| formula | symmetry | case | theory | distance from the Se atom to its nearest neighbour, O (charge +6) [Å] | displacement of the Se atom from the lattice site (charge +6) [Å] | distance from the Se atom to its nearest neighbour, O (charge +4) [Å] | displacement of the Se atom from the lattice site (charge +4) [Å] | distance from the Se atom to its nearest neighbour, O (charge +2) [Å] | displacement of the Se atom from the lattice site (charge +2) [Å] |
|---|---|---|---|---|---|---|---|---|---|
| monoclinic ZrO2 | P21/c | Se on O's site, on the 4e site with 3 Zr + 1 O neighbours at a mean 2.21 Å | HSE06 | 1.72 | 1.85 | 1.77 | 1.87 | 1.94 | 1.48 |